Calculated properties

BCl2 adsorbed on Ru(0001) already carrying 23.6 B adatoms per square nanometre, simulation cell of 1.02 nm² in the surface plane
functional: rev-vdW-DF2
remark: the layer has a lower arrangement that the search missed; the search may have missed a lower arrangement of the layer
shortest B_ads–B_surf distance: 1.71 Å
longest Cl-B bond length in the adsorbate: 1.80 Å